Calculated properties

r²SCAN+rVV10 run on monoclinic Ca5CoO6 in C2/m, neutral H interstitial defect, 36-atom cell finished: cell spin magnetic moment = 8 μ_B, largest local magnetic moment (spin contribution) = 2.662 μ_B
r²SCAN run on orthorhombic yttrium orthotantalate (YTaO4) in Pmn2_1, neutral Y-on-Ta antisite defect, 24-atom cell finished: cell spin magnetic moment = 2 μ_B, largest local magnetic moment (spin contribution) = 0.561 μ_B
WC run on orthorhombic Cs2AgAs in Cmcm, neutral Cs vacancy defect, 32-atom cell (remark: doubtful: the moment doesn't fit the electron count, so bands are partly filled on this k-mesh) finished: cell spin magnetic moment = 0.690 μ_B, largest local magnetic moment (spin contribution) = 0.110 μ_B
r²SCAN run on rhombohedral Ba2LaTaO6 in R-3, Ca replacing La, 1 in 4 finished: cell spin magnetic moment = 1 μ_B, largest local magnetic moment (spin contribution) = 0.091 μ_B
r²SCAN+rVV10 run on orthorhombic Sr4TiCoO8 in Cmmm, As replacing O (next to 1 Co), 1 in 16 (remark: doubtful: the run may have ended in a false, metastable or unconverged electronic or spin state) finished: cell spin magnetic moment = 7 μ_B, largest local magnetic moment (spin contribution) = 2.898 μ_B
LDA+U run on monoclinic InCrGaF6 in C2, neutral In interstitial, 27-atom cell finished: cell spin magnetic moment = 11 μ_B, largest local magnetic moment (spin contribution) = 3.755 μ_B
r²SCAN run on hexagonal Ca3NSb in P6_3/mmc, Sn replacing Sb, 1 in 6 (remark: doubtful) finished: cell spin magnetic moment = 0.122 μ_B, largest local magnetic moment (spin contribution) = 0.016 μ_B
r²SCAN run on tetragonal Ru2Rh3CoAl6 in I4/mmm, neutral Ru-on-Al antisite defect (next to 2 Co, 4 Rh and 2 Ru), 24-atom cell (remark: doubtful) finished: cell spin magnetic moment = 3.666 μ_B
GGA-PBEsol run on tetragonal zinc indium selenide (ZnIn2Se4) in P-42m, neutral Zn vacancy defect, 28-atom cell finished: cell spin magnetic moment = 2 μ_B, largest local magnetic moment (spin contribution) = 0.323 μ_B
GGA-PBEsol run on orthorhombic In4P3As in I2_12_12_1, Ge replacing As, 1 in 4 (remark: doubtful) finished: cell spin magnetic moment = 0.250 μ_B, largest local magnetic moment (spin contribution) = 0.054 μ_B
r²SCANh run on rhombohedral NaIrS2 in R-3m, As replacing S, 1 in 26 finished: cell spin magnetic moment = 1 μ_B, largest local magnetic moment (spin contribution) = 0.190 μ_B
r²SCAN run on trigonal SrMg5P4 in P-3m1, neutral P vacancy defect (4-fold site), 40-atom cell (remark: doubtful: the k-mesh, or the interpolation on it, may be too coarse) finished: cell spin magnetic moment = 0.999 μ_B, largest local magnetic moment (spin contribution) = 0.049 μ_B
r²SCAN+D4 run on tetragonal AgCuCdSiTe4 in I-4, Bi replacing Si, 1 in 5 finished: cell spin magnetic moment = 0.962 μ_B, largest local magnetic moment (spin contribution) = 0.087 μ_B
r²SCAN run on hexagonal GdCuO2 in P6_3/mmc, Eu replacing Gd, 1 in 8 finished: cell spin magnetic moment = 55 μ_B, largest local magnetic moment (spin contribution) = 6.741 μ_B
BEEF-vdW run on cubic lithium hexahydridoplatinate(IV) (Li2PtH6) in Fm-3m, Ga replacing Pt, 1 in 8 finished: cell spin magnetic moment = 0.999 μ_B, largest local magnetic moment (spin contribution) = 0.070 μ_B
r²SCAN run on hexagonal Gd3FeAlS7 in P6_3, neutral Fe interstitial, 24-atom cell finished: cell spin magnetic moment = 52 μ_B, largest local magnetic moment (spin contribution) = 7.012 μ_B
MVS run on Na2NiO2 in Cmc21, neutral Ni vacancy, 30-atom cell finished: cell spin magnetic moment = 2.014 μ_B, largest local magnetic moment (spin contribution) = 0.512 μ_B
HSEsol run on Ta2MoVS8 in Pmm2, neutral H interstitial, 24-atom cell finished: cell spin magnetic moment = 3.965 μ_B, largest local magnetic moment (spin contribution) = 1.160 μ_B
AM05 run on BaCu2O2 in I41/amd, Hg substituting for Cu, 1 in 12 finished: cell spin magnetic moment = 0.989 μ_B, largest local magnetic moment (spin contribution) = 0.217 μ_B
GGA-PBEsol run on monoclinic LaBrI2 in P2_1/m, neutral La vacancy defect, 32-atom cell (remark: doubtful: the moment doesn't fit the electron count, so bands are partly filled on this k-mesh) finished: cell spin magnetic moment = 0.725 μ_B, largest local magnetic moment (spin contribution) = 0.225 μ_B
TASK run on rhombohedral Sc3InO6 in R-3, Pb replacing Sc (site 1 of 2), 1 in 12 finished: cell spin magnetic moment = 1 μ_B, largest local magnetic moment (spin contribution) = 0.284 μ_B
GGA-PBEsol run on tetragonal Cd3ZnTe4 in I-42m, Sb replacing Cd (site 1 of 2), 1 in 12 (remark: doubtful) finished: cell spin magnetic moment = 0.190 μ_B, largest local magnetic moment (spin contribution) = 0.043 μ_B
r²SCAN+D3(BJ)-ATM run on tetragonal ScGeNbO6 in P4_2nm, neutral Ge vacancy defect, 36-atom cell finished: cell spin magnetic moment = 4 μ_B, largest local magnetic moment (spin contribution) = 0.775 μ_B
GGA-PBEsol run on orthorhombic Al6PAs5 in C222, neutral Al vacancy defect (next to 4 As), 48-atom cell (remark: doubtful: the moment doesn't fit the electron count, so bands are partly filled on this k-mesh) finished: cell spin magnetic moment = 0.750 μ_B, largest local magnetic moment (spin contribution) = 0.123 μ_B